DFT results

[ωB97M-V//ωB97X-D3(BJ)] gaseous TaEtCl3, name: trichloro(ethyl)tantalum (remark: not checked against measurements; a ground state's spin is unsure): adiabatic EA = 1.44 eV, vertical detachment energy of the anion = 1.83 eV
[PBEsol ΔSCF on r²SCAN geometries] monoclinic zirconium oxide, fluorine interstitial complexed with substitutional germanium on the zirconium site (F_i–Ge_Zr), charge -1, on the O site with 3 Zr at 2.05 to 2.16 Å, atom: O with 1 Ge at 1.83 Å and 3 Zr at 2.26 to 2.44 Å, 1.8 Å from the defect (remark: such values missed their lab check): oxygen 1s core-electron binding energy minus its value at the same site in the defect-free lattice = 0.50 eV, O 1s XPS chemical shift vs. the mean of all oxygen sites in the defect-free crystal = 0.73 eV
[r²SCAN+rVV10 on r²SCAN geometries] added K atom in a-SiBCN (8% H), Fermi level at mid-gap (remark: not checked against measurements; the glass is a bond-switching model; the guest binds to a flaw of the glass in some cells): stable charge state q = 1 e
[B2GP-PLYP-D3(BJ)//ωB97X-D3(BJ)] gaseous ZnFI, name: fluoroiodozinc (remark: not checked against measurements; probably a little low, as the bonds to iodine come out too short): vertical EA = 0.34 eV, vertical detachment energy of the anion = 2.21 eV
[HISS] zircon-type hafnium orthosilicate, substitutional phosphorus on the silicon site (PSi), net spin 1 μB at charge 0 and 0 μB at charge -1 (remark: one charge is never the lowest (negative U); it has rearranged away from the named sites): ΔQ in the one-dimensional configuration coordinate diagram (0/-1) = 7.64 amu^½ Å, largest single-atom relaxation between charge states 0 and -1 = 0.97 angstrom
[ωB97M-V//ωB97X-D3(BJ)] the gas-phase dissociation Mo(EtCp)2H⁻ → Mo(EtCp)2⁻ + H (remark: not checked against measurements): energy of dissociation at 0 K = 2.78 eV
[rev-vdW-DF2] CN adsorbed on Al/Ni-terminated NiAl(110), 0.94 nm² cell (remark: not checked against measurements; may be far too high, as forms that rebuild the surface were set aside): E_f/adsorbate (mean) at 12.8 per nm², gas references CH4, NH3 and H2 = 3.27 eV
[transition-state theory on r²SCAN+rVV10] amorphous SiO2 with 4.1 OH per nm², methoxo(methyl)bis(methylcyclopentadienyl)hafnium adsorbed on a full inhibitor layer of butylphosphonic acid (bound by BuPO3H2 + OH* → PC4H10O3* + H2O; 3.4 per nm²), 1.45 nm² cell, gas at 10 Pa (remark: not checked against measurements; one patch of a glass that a learned potential made; the slab has a lower form; with estimated vibrations): log10 θeq of the intact molecule at 250 °C, neglecting reactions = -7.1
[optB86b-vdW] 3-layer stack of BN in Ab Ca Ac stacking, sites lettered from the bottom, anions in capitals (remark: not checked against measurements): Δz between the facing atomic planes of layers 1 and 2 (bottom layer = 1) = 3.256 angstrom, Δz between the facing atomic planes of layers 2 and 3 (bottom layer = 1) = 3.272 angstrom
[PBE0-D3(BJ)//ωB97X-D3(BJ)] gaseous Hf(GeH3)Cl3, name: trichloro(germyl)hafnium (remark: not checked against measurements): first vertical ionization energy = 9.60 eV, AIE = 8.85 eV, vertical EA = 1.02 eV, adiabatic EA = 1.37 eV, vertical detachment energy of the anion = 2.11 eV
[PBEsol] W adatom on the bcc W(211) surface, ideal cut (remark: the same calculation in r2SCAN missed its lab check): hopping barrier along [-111] = 0.82 eV, total diffusion barrier along [-111] (formation energy plus migration barrier) = 1.98 eV, Em (⊥ [-111]) = 1.81 eV, diffusion activation energy EA ⊥ [-111] (formation plus migration) = 2.97 eV
[CCSD(T)//ωB97X-D3(BJ)] dissociative attachment process e + GeBr2I2 → Br + GeBrI2⁻ in the gas phase (remark: not checked against measurements): thermochemical threshold Eth(0 K) = -0.83 eV
[PBEsol ΔSCF on r²SCAN geometries] metal-insulator-metal structure with Mo(110) electrodes and an amorphous Al2O3 dielectric, O atom (bonded to 2 Al at 1.70 to 1.80 Å and 1 Mo at 2.37 Å; 2.4 Å into the amorphous Al2O3 from the electrode's outer plane) in a stack (remark: atoms' shifts narrowly missed their lab check; one small model of the interface; the stack has a lower, rebuilt form; the shift's zero is unsure by a few tenths of an eV): O 1s CLS vs. mean BE in a-Al2O3 at 3–5.5 Å from the metal = -0.75 eV, initial-state shift of the oxygen 1s binding energy from its average in the amorphous Al2O3 at distances of 3 to 5.5 Å from the metal = -0.26 eV, final-state screening component of the O 1s XPS shift relative to the mean line 3–5.5 Å into the amorphous Al2O3 from the metal = -0.49 eV
[r2SCAN] hafnium metal (P63/mmc), γ-line for a rigid shift of 1/3[1-100] on the (0001) plane, under 2% tensile biaxial strain in the plane: Burgers vector magnitude of the slip = 1.884 angstrom
[transition-state theory on r²SCAN+rVV10] clean Ru(0001) surface, tricarbonyl(trimethylenemethane)ruthenium adsorbed on a full inhibitor layer of bis(dimethylamino)dimethylsilane (bound by SiMe2(NMe2)2 → SiC6H17N2* + ½ H2; 1.9 per nm²), 1.57 nm² cell (remark: not checked against measurements; with estimated vibrations): common logarithm of k_des in s⁻¹ for the molecularly adsorbed species leaving intact at 150 °C = 12.9
[LAK on r²SCAN geometries] a-InGaZnO4 at a low density of 4.75 g/cm³, Ga atom (bonded to 4 O; 3.95 Å from the defect) at an O vacancy holding two H (charge +2; as one H on metal and a hydroxyl; the missing O was bonded to 1 Ga and 2 Zn; nearest metals Ga at 1.8 Å, Zn at 2.5 Å, Zn at 2.8 Å, In at 3.1 Å and Ga at 3.7 Å) (remark: such values missed their lab check; a learned potential made the glass): ⁷¹Ga C_Q = -16.3 MHz